compound  space group  theory  volume [Å³/atom]
CsIO2F4  P-1  r²SCAN+rVV10  17.3